DFT results

[DFT-PBE] Na3Mn2Si2O8 (P1): volume = 13.9 Å³ per atom
[r²SCAN+rVV10] CuCrZr2Se4 (P-3m1): volume = 19.2 Å³ per atom